Task: estimate the DFT-PBEsol result for Ag₂UO₄ in Cmmm.
Answer: lowest q = 0 optical phonon frequency ν_opt (minus sign if imaginary) -28.90 cm⁻¹

Task: estimate the SevenNet-l3i5 (machine-learned potential) result for AlInCr2O8 in P-3m1.
Answer: lowest q = 0 optical phonon frequency ν_opt (minus sign if imaginary) -71.53 cm⁻¹